{"formula": "Ta2NiGa3", "sg": "P63/mmc", "xc": "r²SCAN", "net spin moment [μ_B/atom]": 0.00}
{"formula": "ZrSnO4", "sg": "P2/c", "xc": "r2SCAN+rVV10", "E_form [eV atom⁻¹]": -2.84}
{"formula": "LaNb4O6", "sg": "P4/mmm", "xc": "r²SCAN", "net spin moment [μ_B/atom]": 0.00}
{"formula": "UH3CPO5", "sg": "P-1", "xc": "r2SCAN+rVV10", "mean atomic volume [Å3/atom]": 13.3}
{"formula": "In15RhSe16S8", "sg": "P1", "xc": "r2SCAN+rVV10", "compression modulus [GPa]": 13}
{"formula": "Zr4CuP", "sg": "P4/mcc", "case": "compare: mixture", "xc": "RPBE against the same mixture relaxed again", "RPBE energy relative to the mixture of competing phases [meV atom⁻¹]": 64}
{"formula": "RuIn2", "sg": "Fddd", "xc": "r²SCAN", "mass per unit volume [g/cm³]": 10.00, "energy relative to competing phases [meV atom⁻¹]": 187, "cohesive energy [eV atom⁻¹]": 3.72, "density of states at the Fermi level [per eV per atom]": 0.05}
{"formula": "CaRhIn4", "sg": "Pmma", "xc": "r²SCAN", "elongation ratio of the Wulff shape": 1.09, "particle flatness (Wulff model)": 1.006, "percentage of total facet area from the dominant form in the equilibrium morphology [%]": 38, "weighted surface energy of the Wulff shape [J/m²]": 0.87, "formation energy of a 5 nm nanoparticle [eV atom⁻¹]": -0.366, "sphericity of the Wulff shape": 0.96}
{"formula": "ScIrCu", "sg": "Imma", "case": "(1 1 0) surface", "xc": "r²SCAN", "work function Φ [eV]": 3.88}
{"formula": "AlAsO4", "sg": "I-4", "xc": "an optimally tuned hybrid with spin-orbit coupling", "calculated band gap [eV]": 8.89}
{"formula": "Tm2O2S", "sg": "P-3m1", "xc": "HSE06", "remark": "4f moments left out", "net spin moment [μ_B/atom]": 0.00}
{"formula": "Sc4As2O", "sg": "I4/mmm", "xc": "r2SCAN+rVV10", "compression modulus [GPa]": 110}
{"formula": "Ag2CdSnTe4", "sg": "I-4", "xc": "r2SCAN+rVV10", "mean atomic volume [Å3/atom]": 33.3}
{"formula": "Sc3TiN4", "sg": "Cmmm", "case": "H interstitial defect (H_i)", "xc": "r²SCAN", "binding energy of a single interstitial H atom [eV]": -1.58, "V(host + one H atom) − V(host) [Å^3]": 5.0, "Δμ_tot of the cell upon incorporation of a single H atom [Bohr magnetons]": 0.00}
{"formula": "Zr2TiN", "sg": "Immm", "case": "H interstitial defect (H_i)", "xc": "r²SCAN", "binding energy of a single interstitial H atom [eV]": 0.78, "V(host + one H atom) − V(host) [Å^3]": 0.8, "Δμ_tot of the cell upon incorporation of a single H atom [Bohr magnetons]": 0.00}
{"formula": "LaTiBi3", "sg": "Pbcm", "xc": "r2SCAN+rVV10", "mass per unit volume [g/cm³]": 9.40, "energy relative to competing phases [meV atom⁻¹]": 1, "cohesive energy [eV atom⁻¹]": 4.02, "density of states at the Fermi level [per eV per atom]": 0.44}
{"formula": "Sc8C4N", "sg": "C2/m", "xc": "r²SCAN", "mean atomic volume [Å3/atom]": 15.9}
{"formula": "tetragonal InTe", "sg": "I4/mcm", "xc": "r2SCAN+rVV10", "contribution of {001} to the surface area of the equilibrium crystal shape (ECS) [%]": 0.0}
{"formula": "CdInON", "sg": "Pca21", "xc": "r²SCAN", "mean atomic volume [Å3/atom]": 15.9}
{"formula": "YIrO4", "sg": "P21/c", "xc": "r²SCAN", "maximum local magnetic moment [Bohr magnetons]": 0.71, "volume magnetization μ0M [T]": 0.00, "energy change from FM to the most stable non-FM ordering [meV per magnetic atom]": -41}
{"formula": "Sr3(BO3)2", "sg": "R-3c", "xc": "HSE06", "calculated band gap [eV]": 6.41}
{"formula": "CaGa2O(BO3)2", "sg": "R32", "case": "(10-14) surface", "xc": "r²SCAN", "surface energy γ [J/m²]": 0.75}
{"formula": "AlPO4", "sg": "P21", "case": "(1 0 -1) surface", "xc": "r2SCAN+rVV10", "remark": "about 0.8 eV less on a face of like energy", "χ (semilocal DFT) [eV]": 4.06, "IE (semilocal DFT) [eV]": 10.30}
{"formula": "Sr3MgZr4(AsO4)8", "sg": "Cm", "xc": "PBEsol", "calculated band gap [eV]": 3.15}